Within GGA-PBEsol, a neutral Cr-site vacancy (V_Cr) in CrNi7 [Fm-3m] (nickel-rich, 32 atoms/cell) is found to have a formation energy of 1.26 eV.

the Rb2HOCl(010) surface [P21/m] (8.8 Å slab) was studied in r2SCAN+rVV10 (remark: doubtful: it includes the strain energy of another functional's geometry), where its surface energy equals 0.34 J/m2.

A neutral Cd vacancy in Rb2Cd2SSe2 [C2/m] (28-atom cell) was studied in DD-RSH-CAM (remark: doubtful: the moment doesn't fit the electron count, so bands are partly filled on this k-mesh), where its calculated widest gap near the Fermi level equals 1.660 eV, its calculated gap between filled and empty levels equals 0.000 eV, its net spin moment of the cell equals 1 μB and its largest spin moment on one atom equals 0.504 μB.

Within r²SCAN, the MgCN2(110) surface [I-42d] (12.6 Å slab) (remark: doubtful: the cells may differ in a second way, such as a distortion that only some of them made, so their differences needn't come from the stated change) is found to have an ionization energy of 6.59 eV.